* Al1 In4 P5 [R3m, rhombohedral]: PET-OMAD-S (machine-learned potential) elastic modulus C$_{44}$ 28.59 GPa
* As2 In3 P1 [P6$_3$mc, hexagonal]: GFN1-xTB (tight binding) elastic modulus C$_{44}$ 13.19 GPa
* Cs1 O6 Se2 [Fd$\bar{3}$m, cubic]: MACE-MPA-0 (machine-learned potential) elastic modulus C$_{44}$ 64.37 GPa, Hill-averaged Poisson ratio 0.226, aggregate compressional wave velocity V$_P$ 6.050 km/s, polycrystalline transverse sound velocity 3.600 km/s, elastic-constant Debye temperature T$_D$ 493.6 K
* GeSi11 [R3]: PET-OMat-S (machine-learned potential) elastic modulus C$_{44}$ 52.66 GPa